{"formula": "InB3Sb2As2", "sg": "Amm2", "xc": "MACE-MPA-0 (machine-learned potential)", "remark": "without LO-TO splitting", "highest phonon wavenumber at q = 0 (without LO–TO splitting) [cm^-1]": 453}
{"formula": "CV₂", "sg": "P-3m1, #164", "xc": "LDA", "remark": "without LO-TO splitting", "highest phonon wavenumber at q = 0 (without LO–TO splitting) [cm^-1]": 716}
{"formula": "Co₂HfSi₂", "sg": "I4/mmm, #139", "case": "(100)-plane biaxial strain: +1.5%, cell clamped out of plane", "xc": "PBEsol", "remark": "without LO-TO splitting", "highest phonon wavenumber at q = 0 (without LO–TO splitting) [cm^-1]": 502}
{"formula": "Cu2ZnSnSeTe3", "sg": "Cm", "xc": "MACE-MPA-0 (machine-learned potential)", "remark": "without LO-TO splitting", "highest phonon wavenumber at q = 0 (without LO–TO splitting) [cm^-1]": 186}
{"formula": "HfVNi₂Ge₄", "sg": "P4mm, #99", "xc": "PET-OMat-S (machine-learned potential)", "remark": "without LO-TO splitting", "highest phonon wavenumber at q = 0 (without LO–TO splitting) [cm^-1]": 269}
{"formula": "SrCa₂As₂", "sg": "P-3m1, #164", "xc": "PBEsol", "remark": "without LO-TO splitting", "highest phonon wavenumber at q = 0 (without LO–TO splitting) [cm^-1]": 216}
{"formula": "Y₂AgAuTe", "sg": "P-6m2, #187", "case": "pressurized to 1.5 GPa", "xc": "PBEsol", "remark": "without LO-TO splitting", "highest phonon wavenumber at q = 0 (without LO–TO splitting) [cm^-1]": 204}
{"formula": "SrRuTeO₆", "sg": "P312, #149", "xc": "PBEsol", "remark": "without LO-TO splitting", "highest phonon wavenumber at q = 0 (without LO–TO splitting) [cm^-1]": 659}